With DFT (PBEsol), we obtain for Ag5As (R32) (biaxially strained by +1.6% in the (0001) plane, cell otherwise fixed) a N(EF) of 0.223 states/eV per atom, a strain energy per atom of 5.908 meV/atom and an average in-plane stress (tensile positive) of 3.397 GPa.
With vdW-DF-cx, we obtain for BaMnPbSb (Imm2) a N(EF) of 0.670 states/eV per atom and a largest local magnetic moment (spin contribution) of 3.861 Bohr magnetons.
Calculations on Ni2GeSi (P21/m) (pressure: 2 GPa) with RPBE yield a N(EF) of 0.261 states/eV per atom.
With MS2, we obtain for Ti (P6/mmm) a N(EF) of 0.605 states/eV per atom.
Calculations on V3S4Se2 (P-3m1) (constrained to the Sn3S4Se2 lattice) with DFT (r2SCAN) yield a N(EF) of 0.856 states/eV per atom, a degree of spin polarisation around EF of 88.90 % and a largest local magnetic moment (spin contribution) of 1.542 Bohr magnetons.
With DFT (r2SCAN), we obtain for anti-CdI2-type Ta2C ((0001) plane strained biaxially by -2.4%) a N(EF) of 0.240 states/eV per atom.
Calculations on YB6 (Pm-3m) with DFT (r2SCAN) yield a N(EF) of 0.118 states/eV per atom.
With DFT (PBEsol), we obtain for Gd2Au2GaBi (P-6m2) a N(EF) of 0.643 states/eV per atom, a degree of spin polarisation around EF of -17.75 % and a largest local magnetic moment (spin contribution) of 7.023 Bohr magnetons.